BaMn2O4 (P2_1/m, #11) / r2SCAN+U / total magnetic moment per atom: 0.0 μB per atom
Ti3Fe8Pt (P3m1, #156) / r²SCAN / total magnetic moment per atom: 1.3 μB per atom
La3Cu2In4 (C2/m, #12) / r²SCAN / total magnetic moment per atom: 0.1 μB per atom
KPdPu2S4 (Cmcm, #63) / r²SCAN / total magnetic moment per atom: 1.1 μB per atom
AgCrO2F2 (P2_1/m, #11) / r2SCAN+U / total magnetic moment per atom: 0.0 μB per atom
C10H16CoO10 (P-1, #2) / r2SCAN+U+rVV10 / total magnetic moment per atom: 0.1 μB per atom
V10Ge6B (P-31m, #162) / r²SCAN / total magnetic moment per atom: 0.0 μB per atom
Y10NiSi5 (Fmm2, #42) / r²SCAN / total magnetic moment per atom: 0.1 μB per atom
Y6Rh2In (Immm, #71) / r²SCAN / total magnetic moment per atom: 0.0 μB per atom
MgInUCl6 (P-31c, #163) / r2SCAN+U / total magnetic moment per atom: 0.3 μB per atom
CrAu14Al (Amm2) / r²SCAN / total magnetic moment per atom: 0.3 μB per atom
Fe3Pd2Pt2 (C2/m, #12) / r²SCAN / total magnetic moment per atom: 1.5 μB per atom
Sr4MnTi3O12 (Im-3m) / r2SCAN+U / total magnetic moment per atom: 0.0 μB per atom
Li2Cr3PaN6 (C2/m, #12) / r²SCAN / total magnetic moment per atom: 0.1 μB per atom
Y4CSe (P2/m, #10) / r²SCAN / total magnetic moment per atom: 0.0 μB per atom
AgMn3I8 (C2/m) / r2SCAN+U+rVV10 / total magnetic moment per atom: 1.2 μB per atom
CuSnO(AsO4) (C2/c, #15) / r²SCAN / total magnetic moment per atom: 0.0 μB per atom
Ca2FeCoB2 (P-4m2, #115) / r2SCAN+rVV10 / total magnetic moment per atom: 0.0 μB per atom
CdPuCl6 (C2/m, #12) / r2SCAN+rVV10 / total magnetic moment per atom: 0.5 μB per atom
Ni3Ir2Pt2 (C2/m, #12) / r²SCAN / total magnetic moment per atom: 0.6 μB per atom
Nb2Fe2BiSb (Pm) / r²SCAN / total magnetic moment per atom: 0.0 μB per atom
CoPt5Bi (P4/mmm) / r²SCAN / total magnetic moment per atom: 0.0 μB per atom
ZrV2Al4 (I4/mmm) / r²SCAN / total magnetic moment per atom: 0.0 μB per atom
LaNi4Rh (Cmmm) / r²SCAN / total magnetic moment per atom: 0.4 μB per atom